Computed values

Zn2Si in Fm-3m, #225
functional: DFT-LDA
remark: without LO-TO splitting
highest zone-center phonon frequency: 258 cm⁻¹